Calculated properties

At the PBEsol level, the band of the symmetric Hf-Cl stretch of Cl bonded to Hf (one mode per cell) at the reacting site after the step O-H* + HfCl4 → O-HfCl3* + HCl on α-quartz SiO₂(0001) with 9.7 geminal SiOH/nm² (supercell cross-section 1.4 nm²) (remark: such values missed their lab check in r2SCAN+rVV10; the product may have lower forms; less sure, as it couples to atoms that were held) shows a harmonic wavenumber of 356 cm-1.